First-principles data

crystal; symmetry; case; method; remark; Mo-rich equilibrium activation enthalpy of diffusion via V_Mo, with its most stable site as the zero of energy [eV]; Q (V_Mo mechanism, equilibrium, C-rich, from the most stable site) [eV]
orthorhombic dimolybdenum carbide; Pbcn; manganese impurity atoms dissolved, chemical potentials bounded by the elemental phases or spontaneous vacancy formation, competing compounds not considered; PBEsol on r2SCAN geometries; "the same calculation in r2SCAN missed its lab check; this route is in doubt"; 5.51; 5.21